Calculated properties

NbWReS6, sheet, +0.5% uniaxial strain in its plane, at right angles to a shortest lattice vector
functional: GLLB-SC
theoretical band gap: 1.8 eV

NiCu (P-6m2)
functional: EAM (force field)
energy relative to the P4/nmm structure: -28.49 meV/atom

ZnSiN2 (zinc silicon nitride) (P3m1)
functional: HSE06@PBE
theoretical band gap: 2.2 eV

SiH (P-3m1), -3% biaxial strain in the (0001) plane
functional: DFT-LDA
theoretical smallest direct gap: 2.075 eV

ordered Al0.25Ga0.75N (P3m1), uniaxially strained by -2.25% along [11-20]
functional: PET-OMAD-S (machine-learned potential)
volume: 11 Å³ per atom

SnSi5C6 (P3m1)
functional: GW (G0W0 from PBEsol)
theoretical smallest direct gap: 3.377 eV

ordered W0.5Mo0.5S3 (Pmma)
functional: r2SCAN meta-GGA
density of states within about 0.4 eV of the Fermi level: 0.238 states/eV per atom

AlVO2Se2 (Cmmm), fixed AlTaO2Se2 cell
functional: PW91
density of states within about 0.2 eV of the Fermi level: 0.673 states/eV per atom
spin polarisation near the Fermi level: 58.11 %
largest spin moment on one atom: 1.173 μB